First-principles data

Q: What does r²SCAN give for ullmannite-type BiIrS?
A: The arithmetic mean of the Voigt and Reuss shear moduli is 81.90 GPa, the modulus of elasticity (Hill average) is 204.9 GPa, the single-crystal elastic constant C11 is 272.8 GPa, the single-crystal elastic constant C12 is 69.30 GPa, the single-crystal elastic constant C44 is 70.81 GPa and the Poisson's ratio (Voigt–Reuss–Hill average) is 0.251.

Task: estimate the SevenNet-0 (machine-learned potential) result for double perovskite Ca2CoO6Te.
Answer: arithmetic mean of the Voigt and Reuss shear moduli 48.94 GPa, modulus of elasticity (Hill average) 129.9 GPa, Poisson's ratio (Voigt–Reuss–Hill average) 0.327, aggregate compressional wave velocity VP 6.207 km/s, vt (polycrystal) 3.144 km/s and Debye temperature from elastic constants 456.2 K

Task: estimate the PBEsol result for ordered OsSi0.5Ge0.5 (P21).
Answer: arithmetic mean of the Voigt and Reuss shear moduli 78.65 GPa, modulus of elasticity (Hill average) 210.7 GPa, ω_max(Γ) of the simulation cell 465.0 cm-1, median photon energy of the optical transitions 2.483 eV, energy of mixing ΔE_mix (reference states: OsGe and OsSi, both in space group P213) 12.42 meV atom⁻¹ and Poisson's ratio (Voigt–Reuss–Hill average) 0.340

Q: What does PET-MAD-S 1.6 (machine-learned potential) give for Se2TeY2 (C2/m)?
A: The arithmetic mean of the Voigt and Reuss shear moduli is 27.26 GPa, the modulus of elasticity (Hill average) is 66.35 GPa, the ω_max(Γ) of the simulation cell is 210.8 cm-1, the Poisson's ratio (Voigt–Reuss–Hill average) is 0.217, the aggregate compressional wave velocity VP is 3.897 km/s and the vt (polycrystal) is 2.343 km/s.